NbAu2 [Immm] was studied in PET-OMat-S (machine-learned potential), where its formation energy equals -0.13 eV per atom.